## Ba2O2F2 (C2/m)
r2SCAN+rVV10 results
formation energy from the elements: -3.18 eV/atom

## IrNiLu (Imma)
r2SCAN meta-GGA results
theoretical density: 14.93 g cm⁻³
energy relative to competing phases: -13 meV per atom
cohesion energy: 6.10 eV/atom
density of states at the Fermi energy: 0.89 per eV per atom

## CrHg7Rb16F32(110) (P4/mmm)
r2SCAN meta-GGA results
E_surf: 0.16 J/m^2

## DySbTe3 (R3m)
HSE06+D3 results
remark: 4f moments left out
net spin moment: 0.00 μB/atom

## barium metatantalate (Pbam)
r2SCAN, without spin-orbit coupling, at 300 K results
DOS effective mass of electrons m_de: 2.47 m0
hole DOS mass: 2.83 m0

## GaSn6Te8 (R-3), (2-1-16) surface
r2SCAN+rVV10 results
E_surf: 0.28 J/m^2

## Zn8Ti7NbF48 (R-3)
r2SCAN0 results
theoretical density: 3.66 g cm⁻³
energy relative to competing phases: 5 meV per atom

## VTeS (C2/m)
r2SCAN+rVV10 results
remark: the magnetic order is undecided
net spin moment: 0.00 μB/atom

## Ga5Ni3Ca2 (Ibam)
r2SCAN meta-GGA results
net spin moment: 0.00 μB/atom

## Cu31Si4Cl (Pmm2), no spin
r2SCAN meta-GGA results
formation energy from the elements: 0.02 eV/atom

## BiMg3Sb (P3m1)
r2SCAN meta-GGA results
incompressibility: 43 GPa

## ScTe (P63/mmc), (10-11) surface
r2SCAN+rVV10 results
E_surf: 0.83 J/m^2